{"formula": "Ti2Au", "sg": "I4/mcm", "xc": "PET-OMat-S (machine-learned potential)", "formation energy from the elements [eV atom⁻¹]": -0.14}
{"formula": "K2AlTlTe4", "sg": "I-42m", "xc": "BEEF-vdW", "directionally averaged hole effective mass (harmonic mean) [m0]": 0.735, "VRH shear modulus G [GPa]": 9.77, "Young's modulus E in the Hill approximation [GPa]": 24.67, "highest zone-center phonon frequency of the computed cell [cm^-1]": 276.8, "energy relative to the composition-weighted average of KTlTe2 and KAlTe2 in their I4/mcm forms [meV/atom]": 7.038, "Poisson's ratio νH in the Hill approximation": 0.262}
{"formula": "VRuTaO6", "sg": "P4_2nm", "xc": "DFT (PBEsol)", "volume [Å³ per atom]": 10.5}
{"formula": "ordered PbHf0.5Zr0.5O3", "sg": "R3", "xc": "r2SCAN meta-GGA", "directionally averaged hole effective mass (harmonic mean) [m0]": 0.773, "VRH shear modulus G [GPa]": 23.12, "Young's modulus E in the Hill approximation [GPa]": 57.13, "highest zone-center phonon frequency of the computed cell [cm^-1]": 662.8, "energy relative to the composition-weighted average of PbHfO3 and PbZrO3 in their R-3 forms [meV/atom]": 0.248, "Poisson's ratio νH in the Hill approximation": 0.235}